DFT results

Within DD-PBE0, H_i in a-Ga2O3 (model 7 (180 atoms/cell), Fermi level at EC, reservoir ½H2) (remark: a learned potential made the glass; the activation energy is too high, to judge by measurements) is found to have an E_form,min + E_mig (long-range), charge +1 of 1.62 eV.
Within ωB97M-V//ωB97X-D3(BJ), the gas-phase electron–NbFCl2 collision process yielding the NbCl2⁺ fragment ion, a neutral F atom and 2 free electrons (remark: not checked against measurements) is found to have a thermochemical threshold at 0 K of 13.90 eV.
Ge–Ge bond cleavage by water in the Ge cluster model GeH2(OH)-GeH3 in the aqueous phase (neat H₂O, direct path not via an adduct, 3 added explicit H₂O) was studied in ωB97M-V/SMD//B3LYP-D4 (remark: this method missed its lab check; ωB97M-V's barriers for Ge and SiGe are far above those from measured etch rates), where its free energy of activation ΔG_act (25 °C, max. rise from reactants or any prior minimum) equals 146.6 kJ/mol and its log10 of the per-bond transition state theory rate in s⁻¹ at 25 °C in pure H2O equals -12.9.
Within r²SCAN, hafnium at the coincidence-lattice interface between the (111) face of Cu and the (0001) face of Ru (one solute per 0.72 nm² of interface, lattice-matched at 13:12 surface cells with a 16.1° twist, mismatch strain of -2.7% and -2.7% taken up by Ru) (remark: this method missed its lab check; an idealized interface, with no sites tried inside the Ru; the conductor would break within itself first) is found to have a Rice-Wang embrittlement energy per solute atom, signed negative for embrittlers and positive for cohesion enhancers, solute ending up on the Ru fracture surface of 0.27 eV and a change in work of separation per unit area (solute on the Ru fracture surface) of 0.06 J m⁻².
Within r²SCAN, an O atom (bonded to 3 In; 3.96 Å from the defect) at interstitial H (charge -1; as a hydroxyl; nearest metals In at 2.3 Å, In at 2.6 Å, In at 2.7 Å, In at 2.8 Å and In at 3.0 Å) in amorphous-phase In2O3 (remark: not checked against measurements; a learned potential made the glass; it may ionize in a larger cell; metals trap two of the electrons, and in HSE06 such forms are almost never as stable as charge +1; includes a lasting rearrangement of the glass; without the cell's charged background, about 0.2 eV higher per unit of positive charge; with the core hole its sign may differ) is found to have an initial-state chemical shift of the O 1s binding energy from its mean in the defect-free film of 0.24 eV and a defect-induced initial-state shift in the O 1s binding energy of the same atom of 0.32 eV.
the surface dissociation step H2O* + * → OH* + H* on Co/Si-terminated CoSi(100) was studied in r2SCAN+rVV10//rev-vdW-DF2 (remark: not checked against measurements; the energy of spin polarization is rev-vdW-DF2's; the slab's lower magnetic state isn't used), where its surface reaction energy ΔE, each adsorbate in its own cell equals -0.42 eV.
Within optB88-vdW//rev-vdW-DF2, SiI3N(CH3)2 adspecies on the Si termination of TaSi2(10-12) (remark: the same calculation in rev-vdW-DF2 missed its lab check) is found to have an adsorption energy E_ads (negative = bound) of -1.01 eV and a formation energy with respect to gaseous CH4, NH3, SiH4, HI and H2 of -1.77 eV.
An O atom (neighbours Ga at 1.81 Å (which has 4 O), Zn at 1.93 Å (5 O), Zn at 2.01 Å (3 O); 2.6 Å from the defect) at interstitial H (charge -1; as H on metal; nearest metals Zn at 1.6 Å, Zn at 1.8 Å, Ga at 2.6 Å, Zn at 2.7 Å and In at 3.2 Å) in amorphous-phase InGaZnO4 was studied in LAK on r2SCAN geometries (remark: such values missed their lab check; a learned potential made the glass; usually not the lowest form at this charge), where its C_Q(¹⁷O) equals 4.50 MHz and its electric-field-gradient (EFG) asymmetry η equals 0.74.
Within r²SCAN, Y on Al's site next to a vacancy of Al in wurtzite AlN in P63mc (net spin 2 μB at charge -1 and 1 μB at charge -2, in a metastable form at charge -1) (remark: such energies were too low in their lab check) is found to have a photon energy of vertical emission on electron capture at charge -1, if radiative of 2.62 eV, a vertical defect-to-conduction-band transition energy, initial charge -2 of 3.73 eV, a photon energy of vertical emission on hole capture at charge -2, if radiative of 1.17 eV and an E_opt (vertical), hole photoionization to the valence band from charge -1 of 2.28 eV.
CoPdP in #129 (r2SCAN-optimized geometry) was studied in PBEsol + Boltzmann transport with a constant relaxation time (remark: the same calculation in r2SCAN missed its lab check on Hall coefficients for a constant mean free path; the mean Hall coefficient's sign depends on the scattering that is assumed), where its normal Hall coefficient at 295 K (low field along a, negative for n-type conduction) equals 7.12 ×10⁻¹⁰ m³/C, its low-field ordinary Hall coefficient RH at 295 K for B ∥ c equals -1.42 ×10⁻¹⁰ m³/C and its ordinary ⟨RH⟩ (295 K, B → 0, orientation average) equals 4.27 ×10⁻¹⁰ m³/C.
Within r2SCAN+rVV10, the reaction C2H4(g) → C2H4* (addition to dangling bonds; one C atom bonds to each site) at two neighbouring top atoms (bare C and bare C) on otherwise H-covered diamond(111) (0.88 nm² cell) (remark: this method missed its lab check on barriers; a spin crossing wasn't calculated; no saddle was found) is found to have a forward barrier from the beginning of the reaction path of 0.00 eV.
Mo(CO)6 on mono-Cl-terminated Si(100)-(2×1), both dimer atoms carrying one Cl each (associative (non-dissociative) adsorption at 0.85 nm⁻²) was studied in ωB97M-V//r2SCAN+rVV10 (remark: not checked against measurements), where its adsorption energy (negative if bound) equals -0.36 eV.